WC predicts that Ti₆ScInN₂ (#123) (remark: doubtful: the average over energy may be far from the value at the Fermi level itself, and can even change the other way) has a D(E) averaged from about 0.2 eV below to about 0.2 eV above E_F of 0.923 states/eV per atom.

PET-OMAD-S (machine-learned potential) predicts that V2Ta3Nb2C7 (R3m) (+1.6% uniaxial strain along [0001]) has an atomic volume of 10.4 Å³/atom.